rev-vdW-DF2//r²SCAN+rVV10 predicts that a neutral S atom on Si's site in clean Si(001)-(2×1) surface (2.36 nm² slab cell) (remark: r2SCAN+rVV10 missed its lab check; its electronic state is in doubt; the reference's carrier lies at the surface, so it depends on that one's depth) has a ΔE_seg (L9 → L3, sub-dimer-row site), <0 favourable of -0.99 eV and a segregation energy from layer 9 to layer 4 (between dimer rows), negative if favorable of -0.25 eV.
rev-vdW-DF2//r²SCAN+rVV10 gives a neutral Pb atom on Si's site in clean Si(001)-2×1 terminated by a monolayer of P (2.36 nm² slab cell) (remark: r2SCAN+rVV10 missed its lab check; includes a rearrangement of the surface) a ΔE_seg (L9 → L3, sub-dimer-row site), <0 favourable of 0.41 eV.